{"formula": "Ag2Sn2Te3", "sg": "No. 164", "xc": "HSE", "calculated minimum direct energy gap [eV]": 1.03}